Computed values

According to DFT-r2SCAN, Be on Mo's site in Mo3Al (Pm-3n) has a Bader charge of Be of 1.21 e, a magnetic moment of Be of 0 μB, a relaxation volume of -3.1 Å³, a shortest Be-Mo distance of 2.48 Å and a shortest Be-Al distance of 2.69 Å.